Task: estimate the PBE0@PBE result for a two-dimensional structure of Sn3PbS2Se2 (+0.75% biaxial strain in its plane).
Answer: calculated direct gap E_g,dir 2.358 eV

Q: What does PBE give for WSe3 in P6/mmm?
A: The atomic volume is 32.8 Å^3/atom.

Q: What does MACE-MPA-0 (machine-learned potential) give for CdZnS2 in P3m1, #156 (on the lattice of CdZnSe2)?
A: The C44 is 17.15 GPa.

Q: What does PBE give for Na3LiS4 in P-6m2, #187 (-3% uniaxial strain along [0001])?
A: The strain-induced change in total energy is 3.265 meV per atom and the σ (uniaxial, tension positive) is -1.504 GPa.

Task: estimate the SevenNet-l3i5 (machine-learned potential) result for Y2Sc5GaN8 in P4/mmm, #123 (+2% biaxial strain in the (001) plane).
Answer: lowest zone-center optical phonon frequency (negative if imaginary) -133.2 cm^-1

Q: What does rev-vdW-DF2 give for 1T-chromium disulfide (+2.4% uniaxial strain along [1-100])?
A: The average transverse strain is -0.742 %.

Task: estimate the HSE06@PBE result for Pb6W2O10Br3Cl in Amm2, #38 (+2% uniaxial strain along [001], other dimensions held).
Answer: calculated band gap 3.62 eV

Q: What does PBEsol give for HfWN2 in P-3m1, #164 (-0.5% biaxial strain in the (10-10) plane)?
A: The average DOS within approximately ±0.2 eV of the Fermi level is 0.211 states/eV per atom, the ⟨v_F⟩ is 4.340 10⁵ m/s, the strain-induced change in total energy is 1.160 meV per atom and the average in-plane normal stress (+ tensile, − compressive) is -3.372 GPa.

Task: estimate the PET-MAD-S 1.6 (machine-learned potential) result for titanium orthosilicate (TiSiO4) in Cmmm, #65.
Answer: G_H 149.9 GPa and Young's modulus (Voigt–Reuss–Hill average) 375.9 GPa

Task: estimate the PBE result for CdCuZnTe3 in Imm2, #44 (-0.5% uniaxial strain along [010]).
Answer: atomic volume 30.6 Å^3/atom

Q: What does WC give for In3Ga3N4As2 in P3m1, #156 (-1% biaxial strain in the (10-10) plane)?
A: The average DOS within approximately ±0.4 eV of the Fermi level is 0.074 states/eV per atom.

Task: estimate the PBEsol result for a sheet of Ga2Te2ClI (+0.75% biaxial strain in its plane).
Answer: average nearest-neighbour interatomic distance 2.465 Å, vertical height h between the lowest and highest atoms 5.548 Å, minimum first-shell coordination distance d_min of Ga 2.207 Å and first-shell Ga bond distance (max.) 2.663 Å